With CCSD(T)//ωB97X-D3(BJ), we obtain for the protolytic cleavage of a ligand from RhCl(CO)2 by CH3C(O)OH yielding Rh(CH3C(O)O)(CO)2 and HCl in the gas phase (remark: the same calculation in ωB97M-V missed its lab check on transition metals' reaction enthalpies) an enthalpy of reaction at 298 K of -48.5 kJ/mol. With ωB97M-V//ωB97X-D3(BJ), we obtain for the gas-phase abstraction Pt(CH3)2(CO)2 + O → Pt(CH2)(CH3)(CO)2 + OH (remark: this method missed its lab check on transition metals' reaction enthalpies) an enthalpy of reaction at 298 K of -21.0 kJ/mol, a reaction free energy ΔG at 100 °C and 1 bar of -29.4 kJ/mol, a reaction free energy ΔG at 200 °C and 1 bar of -32.2 kJ/mol, a reaction free energy ΔG at 300 °C and 1 bar of -35.1 kJ/mol and a reaction free energy ΔG at 400 °C and 1 bar of -38.2 kJ/mol. Calculations on the homogeneous gas-phase protolytic reaction between AlH(CH3)2 and H2 producing AlH2(CH3) and CH4 with ωB97M-V//ωB97X-D3(BJ) yield an enthalpy of reaction at 298 K of -13.0 kJ/mol, a reaction free energy ΔG at 100 °C and 1 bar of -16.5 kJ/mol, a reaction free energy ΔG at 200 °C and 1 bar of -17.2 kJ/mol, a reaction free energy ΔG at 300 °C and 1 bar of -17.6 kJ/mol and a reaction free energy ΔG at 400 °C and 1 bar of -17.8 kJ/mol. With ωB97M(2)//PBE0-D3(BJ), we obtain for the gas-phase reaction CF2C(OH)CHC(CF3)OH → CF2C(O)CHC(CF3)OH + H (remark: not checked against measurements) a reaction enthalpy at 298 K of 299.4 kJ/mol. With ωB97M-V//ωB97X-D3(BJ), we obtain for the gas-phase protolysis MgCp2 + HCl → MgCpCl + CpH an enthalpy of reaction at 298 K of -46.0 kJ/mol, a reaction free energy ΔG at 100 °C and 1 bar of -58.8 kJ/mol, a reaction free energy ΔG at 200 °C and 1 bar of -62.3 kJ/mol, a reaction free energy ΔG at 300 °C and 1 bar of -65.6 kJ/mol and a reaction free energy ΔG at 400 °C and 1 bar of -68.8 kJ/mol. With PBE0-D3(BJ)//ωB97X-D3(BJ), we obtain for the homogeneous gas-phase protolytic reaction between W(OH)3Cl3 and H2O producing W(OH)4Cl2 and HCl (remark: the same calculation in ωB97M-V missed its lab check on transition metals' reaction enthalpies) an enthalpy of reaction at 298 K of 0.1 kJ/mol. With PBE0-D3(BJ)//ωB97X-D3(BJ), we obtain for the gas-phase formation of WH2Cl3 and AlH2Cl from WHCl4 and AlH3 via ligand exchange (remark: not checked against measurements; a structure keeps a stray imaginary mode; strong spin-orbit coupling is left out) an enthalpy of reaction at 298 K of -84.6 kJ/mol. Calculations on the gas-phase oxidative addition Rh(Me-amd)(CO) + HF → RhH(Me-amd)F(CO) (Me-amd: N,N'-dimethylacetamidinate) with PBE0-D3(BJ)//ωB97X-D3(BJ) (remark: the same calculation in ωB97M-V missed its lab check on transition metals' reaction enthalpies) yield an enthalpy of reaction at 298 K of -57.4 kJ/mol. Calculations on the gas-phase protolysis Hf(N(CH3)2)3Cp + HI → Hf(N(CH3)2)2CpI + HN(CH3)2 with PW6B95-D3(BJ)//ωB97X-D3(BJ) (remark: the same calculation in ωB97M-V missed its lab check on transition metals' reaction enthalpies) yield an enthalpy of reaction at 298 K of -114.4 kJ/mol. With PW6B95-D3(BJ)//ωB97X-D3(BJ), we obtain for the gas-phase reaction MoOCl4 + SiH3OSiOSiH3 → MoO(SiCl(OSiH3)2)Cl3 (second reactant: a molecular model of a twofold Si, which is a silylene; surface modeled: silica) (remark: not checked against measurements) an enthalpy of reaction at 298 K of -219.4 kJ/mol. Calculations on the gas-phase formation of Nb(CH3)Cl4 and Ga(CH3)2Cl from NbCl5 and Ga(CH3)3 via ligand exchange with CCSD(T)//ωB97X-D3(BJ) (remark: not checked against measurements) yield an enthalpy of reaction at 298 K of -29.7 kJ/mol. Calculations on the gas-phase ligand exchange Pt(CH3)3Cp + Si2H6 → PtH(CH3)2Cp + CH3SiH2SiH3 with ωB97M-V//ωB97X-D3(BJ) (remark: not checked against measurements) yield an enthalpy of reaction at 298 K of -54.9 kJ/mol, a reaction free energy ΔG at 100 °C and 1 bar of -61.3 kJ/mol, a reaction free energy ΔG at 200 °C and 1 bar of -63.2 kJ/mol, a reaction free energy ΔG at 300 °C and 1 bar of -65.1 kJ/mol and a reaction free energy ΔG at 400 °C and 1 bar of -67.1 kJ/mol. With ωB97M-V//ωB97X-D3(BJ), we obtain for the homogeneous gas reaction in which W(CO)5 oxidatively adds CH3OH to afford WH(CH3O)(CO)5 (remark: this method missed its lab check on transition metals' reaction enthalpies; the path may end in a higher isomer of the product) an enthalpy of reaction at 298 K of -42.0 kJ/mol, a reaction free energy ΔG at 100 °C and 1 bar of 14.5 kJ/mol, a reaction free energy ΔG at 200 °C and 1 bar of 29.9 kJ/mol, a reaction free energy ΔG at 300 °C and 1 bar of 45.0 kJ/mol and a reaction free energy ΔG at 400 °C and 1 bar of 60.0 kJ/mol. Calculations on the homogeneous gas-phase protolytic reaction between Zr(OH)3Cl and H2O producing Zr(OH)4 and HCl with CCSD(T)//ωB97X-D3(BJ) (remark: the same calculation in ωB97M-V missed its lab check on transition metals' reaction enthalpies) yield an enthalpy of reaction at 298 K of 38.9 kJ/mol. With r2SCAN-D4//ωB97X-D3(BJ), we obtain for the gas-phase ligand exchange GeCl4 + BBr3 → GeBrCl3 + BBr2Cl (remark: not checked against measurements) an enthalpy of reaction at 298 K of -17.6 kJ/mol. Calculations on the gas-phase abstraction Cu(hfac)(vtms) + OH → Cu(Si(CH2)(CH3)2(CHCH2))(hfac) + H2O (hfac: hexafluoroacetylacetonate, vtms: vinyltrimethylsilane, SiC5H12) with PW6B95-D3(BJ)//ωB97X-D3(BJ) (remark: the same calculation in ωB97M-V missed its lab check on transition metals' reaction enthalpies) yield an enthalpy of reaction at 298 K of -70.4 kJ/mol.